Computed values

Q: What does r2SCAN with HSE06 band edges + a polaron self-interaction correction give for Al in an interstitial position (Al_i) in B-tantalum(V) oxide (in the growth that favours it most, with chemical potentials relative to the elements of -2 eV for Al) (remark: a lower state may be missing; not checked against measurements)?
A: The formation energy in the +2 charge state with the Fermi level at the valence band maximum is -6.69 eV.

Q: What does HSE06 hybrid DFT give for a Ru-on-In substitution (Ru_In) in ordered In0.125Al0.875N (Cm, No. 8) (an ordered alloy, with the pure elements as reservoirs) (remark: a hybrid suits this metal reservoir poorly; not checked against measurements)?
A: The formation energy in the -2 charge state with the Fermi level at the valence band maximum is 10.22 eV.